Crystal & Symmetry & Method & Remark & ω_max(Γ) [1/cm] \\
\hline
InRh2Nb2Sb & I-42d & PET-OMAD-S (machine-learned potential) & without LO-TO splitting & 239 \\